Formula; Space group; Case; Theory; Remark; Result
Fe₂Ir; C2/m; (100)-oriented surface, 16.7 Å thick layer; HSE; -; computed bandgap 0.0 eV
CsRbH₂Cl₄; I422; -; rSCAN; doubtful: it includes the strain energy of another functional's geometry; formation energy -1.4 eV/atom
ThZn4; I4/mmm; -; GGA-PBEsol; -; near-Fermi-level density of states (DOS, window half-width ≈ 0.2 eV) 0.538 states/eV per atom
Sc₂GeSe; P4/mmm; -; SevenNet-0 (machine-learned potential); -; bulk modulus K 79 GPa
Y2MnSe4; I41/amd; Fe substituting for Mn, 1 in 4; HSE; -; "net μ_spin per cell 19 Bohr magnetons; largest atomic spin magnetic moment 4.520 Bohr magnetons"
MnFe₂Al₃; P4/mmm; -; r²SCAN; doubtful: it relaxed to a cell whose proportions differ from the given one's by over 8%; "C44 43.68 GPa; largest atomic spin magnetic moment 3.388 Bohr magnetons"
Ag₂Cu₇; R-3; Pt_Cu center (next to 6 Ag and 6 Cu), 1 of 28 replaced; HSE12s; -; near-Fermi-level density of states (DOS, window half-width ≈ 0.4 eV) 0.228 states/eV per atom
Au2BrI; -; sheet; HISS; -; "computed largest eigenvalue gap in the neighborhood of the Fermi level 3.274 eV; computed ε(lowest unoccupied) − ε(highest occupied) 3.274 eV"
hexagonal LaH3O3; P63/m; neutral H vacancy, 28-atom cell, from the pure elements; GGA-PBEsol; -; E_form 3.0 eV
HfPo; P6₃/mmc; V_Po⁰ center, 36 atoms/cell; r2SCAN+D3(BJ); -; near-Fermi-level density of states (DOS, window half-width ≈ 0.4 eV) 0.589 states/eV per atom
MgCdSeTe; Cc; Xeᵢ⁰ center, 32 atoms/cell; HSE; -; "computed largest eigenvalue gap in the neighborhood of the Fermi level 1.820 eV; computed ε(lowest unoccupied) − ε(highest occupied) 1.820 eV"
YHf₂Rh₃; P4/mmm; (101)-oriented surface, 9.2 Å thick layer; GGA-PBEsol; -; work function Φ 3.7 eV
CrP₂; -; slab model of the (100) surface, ~7 Å thick, outermost Cr replaced by W; GGA-PBEsol; -; near-Fermi-level density of states (DOS, window half-width ≈ 0.2 eV) 0.553 states/eV per atom
EuAl2Ge2; P-3m1; (11-20) surface, 4.2 Å film; GGA-PBEsol; -; computed bandgap 0.0 eV
hexagonal U₂N₃; -; -; rVV10; -; magnetic moment per atom 0.6 μB per atom
Ti₃TaC; C2/m; V_Ta⁰ center, 30 atoms/cell; optB88-vdW; -; near-Fermi-level density of states (DOS, window half-width ≈ 0.4 eV) 1.041 states/eV per atom